Calculated properties

1. α-quartz silica, pair made of the O vacancy and a B-on-Si substitution (V_O–B_Si), charge 0, spin 1/2, about C1 symmetry, nucleus: O with 2 Si at 1.61 to 1.62 Å, 1.62 Å from the atom with the most spin, the lower in isotropic coupling's size of 2 such: DD-PBE0 on HSE06 geometries ¹⁷O isotropic hyperfine coupling constant -90.8 MHz, anisotropic ¹⁷O hyperfine coupling constant b (A∥ = a + 2b) -7.13 MHz, electric quadrupole interaction constant eQV_zz/h of O-17 -5.58 MHz, atomic spin population (Voronoi partitioning) 0.052 electrons